Computed values

Formula  Space group  System  Functional  Remark  Result
Mg2AgAl  #194  -  PBEsol  -  volume 19 Å³ per atom
MnF3  C2/c  spins up-down-up-down  vdW-DF-cx+U  doubtful: it relaxed to a cell whose proportions differ from the given one's by over 8%  net magnetic moment 0.0 μB per atom
Yb2Eu2Bi2O  I4/mmm  +4.5% biaxial strain in the (001) plane, other dimensions held  PBEsol  4f moments left out  net magnetic moment 2.0 μB per atom
Cs4RbKBi2  P-6m2  -  r2SCAN  -  volume 55 Å³ per atom